r2SCAN meta-GGA gives MgScSbO₅ [P1̄] a calculated direct gap E_g^dir of 4.19 eV.
r2SCAN meta-GGA gives LaThCo₄B₄(001) surface [P4/mmm] (non-spin-polarized) an E_surf of 1.61 J m-2.
r2SCAN+rVV10 predicts that Cu2Ni3S4 [P321] has a heat of formation of -0.37 eV/atom.
r2SCAN meta-GGA predicts that Li₇V₅S₁₂ [P1̄] has an atomic volume of 15.9 Å3/atom.
r2SCAN+U+rVV10 predicts that AuVCl₆ [P2₁/c] (remark: the magnetic order is undecided) has a largest site-resolved magnetic moment of 1.76 Bohr magnetons, a magnetization of 0.12 T and a ferromagnetic stabilization energy relative to the lowest competing magnetic order of 0.0 meV per magnetic atom.
r2SCAN meta-GGA predicts that V₂Mn₃Ge [P3̄m1] has a heat of formation of -0.28 eV/atom.
r2SCAN meta-GGA gives MoMn₂C [Pnma] a largest site-resolved magnetic moment of 2.27 Bohr magnetons, a magnetization of 0.00 T, a magnitude of the spin polarisation of the Fermi-level density of states of 0.00 % and a ferromagnetic stabilization energy relative to the lowest competing magnetic order of -84 meV per magnetic atom.
r2SCAN meta-GGA predicts that Y₃N [P6₃/mmc] (remark: the magnetic order is undecided) has a net spin moment of 0.45 μB per atom.
r2SCAN+DMFT at 600 K with a fixed double counting, paramagnetic predicts that 1T-MoS₂ [P3̄m1] has a paramagnetic DMFT band gap of 0.0 eV, a m*/m_band (DMFT) of 1.09, a linear specific-heat coefficient γ (DMFT, per f.u.) of 2.6 mJ/(mol K²), a DMFT instantaneous local magnetic moment of 1.76 Bohr magnetons and a DMFT local moment m_loc on long timescales of 0.09 Bohr magnetons.
r2SCAN+U predicts that MoReO₆ [Pn3̄] has a net spin moment of 0.00 μB per atom.
r2SCAN+U gives Ca2FeRhO6 [P21/c] a modulus of rigidity of 81 GPa and a tensile modulus of 209 GPa.
r2SCAN meta-GGA gives V₅Ru₂Pt₃ [P4/mmm] an atomic volume of 14.6 Å3/atom.
r2SCAN meta-GGA gives Sr₃Sc₃Sb₄ [P2₁/m] a mass density of 4.67 g/cm^3, an energy above the lowest-energy combination of other phases of 78 meV atom⁻¹, an energy of cohesion of 3.82 eV/atom and a N(E_F) of 0.30 per eV per atom.
r2SCAN+rVV10 predicts that TaNi₂Te₂ [Pnma] has a heat of formation of -0.39 eV/atom.
r2SCAN meta-GGA predicts that MgRh₃ [Imm2] has a net spin moment of 0.00 μB per atom.
r2SCAN meta-GGA gives Ti₃Mn₂C [R32] a largest site-resolved magnetic moment of 3.35 Bohr magnetons, a magnetization of 0.00 T, a magnitude of the spin polarisation of the Fermi-level density of states of 0.00 % and a ferromagnetic stabilization energy relative to the lowest competing magnetic order of -78 meV per magnetic atom.